Calculated properties

With DFT (r2SCAN), we obtain for an interstitial O2 molecule in amorphous Ga-Zn oxide (Ga:Zn = 1:5) (charge 0, as a triplet O2 molecule, with O bonded to Zn at 2.29 Å, and O bonded to Zn at 2.44 Å) (remark: a learned potential made the glass) an O–O bond length of 1.216 Å, a highest local vibrational mode frequency of the defect (harmonic, frozen host) of 1483 cm⁻¹ and a mean q_Bader of that O of -0.09 e.

Calculations on H at a vacancy trap on the Al sublattice of ruthenium monoaluminide (Pm-3m) (H surrounded by 1 Ru and 1 Al, one Ru transferred from the Ru to the Al sublattice, including the cost of creating the vacancy, relative to H in gas-phase H2 and pure elemental Al) with RPBE on rescaled r²SCAN geometries (remark: not checked against measurements) yield a solution energy without ZPE correction of 3.50 eV and an E_sol incl. r2SCAN ZPE of 3.56 eV.

Calculations on MoOF4 + BH3 → MoH(BH2O)F4 (addition, gas phase) with CCSD(T)//ωB97X-D3(BJ) (remark: not checked against measurements; a species has a lower, rearranged form) yield a ΔH of reaction at 298 K of 30.5 kJ/mol.

Calculations on H2S adsorbed on hydroxylated α-Al2O3(0001), with 15.3 bridging OH per nm² (coverage 0.73 per nm², intact) with r²SCAN+rVV10 yield a surface distortion energy of 0.03 eV, a deformation energy of the adsorbate of 0.02 eV, an interaction energy between the distorted adsorbate and distorted surface of -0.49 eV, a ΔE_c,nl on adsorption (nonlocal dispersion term) of -0.13 eV, a change in vibrational zero-point energy (ZPE) due to adsorption of 0.06 eV and a harmonic wavenumber of the highest-frequency adsorbate mode of 2693 cm⁻¹.

Calculations on a Ga atom (bonded to 5 O at 1.87 to 2.09 Å) in amorphous Ga2O3 (a-Ga2O3) (quenched structure 1, no defects) with HSE06 on r²SCAN geometries (remark: such values missed their lab check; a learned potential made the glass) yield a quadrupole interaction constant C_Q of the ⁷¹Ga nucleus of -15.9 MHz.

Calculations on interstitial Br in Rh (Fm-3m) (under 1 bar of Br2, if no compound forms) with r²SCAN+rVV10 on rescaled r²SCAN geometries (remark: not checked against measurements; the small cell strains the interstitial, raising its energy) yield a log10 of the bromine solubility (atoms per host atom) at 100 °C of -101.4, a log10 of the bromine solubility (atoms per host atom) at 400 °C of -58.5 and a log10 of the bromine solubility (atoms per host atom) at 800 °C of -38.6.

Calculations on the reaction CNH* → CN* + H* on Al-terminated θ-CuAl2(001) with harmonic transition-state theory on rev-vdW-DF2 (remark: this method missed its lab check on barriers; the surface itself rearranges) yield a log10 of the forward rate coefficient in s⁻¹ at 200 °C of 4.5, a log10 of the forward rate coefficient in s⁻¹ at 300 °C of 6.1, a log10 of the forward rate coefficient in s⁻¹ at 400 °C of 7.2 and a log10 k_b (s⁻¹ per site, unit coverages) at 300 °C of 5.1.

With transition-state theory on optB88-vdW//r²SCAN+rVV10, we obtain for (cyclopentadienyl)tris(dimethylamido)hafnium adsorbed on a full inhibitor layer of ethanethiol (bound by EtSH → C2H5S* + ½ H2; 6.3 per nm²), less one molecule per cell, on clean Ru(0001) (lateral cell area: 1.57 nm²) (remark: not checked against measurements; with estimated vibrations) an Arrhenius activation energy E_a,des for desorption of the intact molecule, T = 250 °C of 0.73 eV, a log10 of the first-order rate constant for molecular desorption in s⁻¹ at 150 °C of 10.3 and a log10 of the first-order rate constant for molecular desorption in s⁻¹ at 250 °C of 12.0.

With LAK on r²SCAN geometries, we obtain for an In atom (neighbours O at 2.03, 2.13, 2.16 and 2.54 Å; nearest metal Zn at 3.02 Å; 1.86 Å from the defect) with the most spin in its sphere at an O vacancy (charge +1; the missing O was bonded to 4 In; nearest metals In at 1.9 Å, In at 2.0 Å, In at 2.5 Å, Zn at 2.9 Å and In at 3.0 Å) in a-InZnO (In:Zn = 1:2) (remark: a learned potential made the glass; it may ionize in a larger cell; this form is never the stable one in HSE06) a s-like net spin within the atom's PAW radius of 0.091 electrons, a p-electron spin moment of the atom within its PAW sphere of 0.066 electrons and a d-orbital spin population in the atom's PAW sphere of 0.004 electrons.

Calculations on one Ir atom on free-standing monolayer h-BN with a single B vacancy, at 4% biaxial tension with r²SCAN+rVV10 (remark: not checked against measurements; leaving the opening costs more) yield a trans-sheet penetration energy barrier measured from the as-landed position of 1.12 eV.

Calculations on Si-Si cleavage by F⁻(aq) in SiGe modeled as the SiH(GeH3)2-SiH3 cluster (3 additional explicit H₂O, etchant at 1 mol L⁻¹, associative reaction path) with PBE0-D3(BJ)/SMD//B3LYP-D4 (remark: this method missed its lab check; no saddle was found, so a constrained structure stands in for it) yield a Gibbs free energy of TS2 (Si–Si bond cleavage) relative to the separated reactants at 25 °C of 112.1 kJ/mol.

With ωB97M-V/C-PCM//B3LYP-D4, we obtain for hydrolytic cleavage of the tin–oxygen bond of the SnO2 model compound Sn(OH)3-OSn(OH)3 by H3O⁺ in aqueous acid (4 more waters included explicitly, 1 mol dm⁻³ etchant, proceeds by hydrolysis) (remark: this method missed its lab check; the change with temperature is unreliable; the metal has fewer neighbors than in many solids, so may react far more easily than its film; the metal may hold too few waters; ωB97M-V's barriers on metals are below measured ones; forms with a further bridge, which can be much lower, were left out) a common logarithm of the transition-state theory (TST) rate per bond per second in 1 molar etchant at 80 °C of 7.3 and a common logarithm of the transition-state theory (TST) rate per bond per second in 1 molar etchant at 160 °C of 8.3.